Q: What does HSE06 hybrid DFT give for AgCdAlTe₃ (space group Cm)?
A: The calculated band gap is 1.3 eV.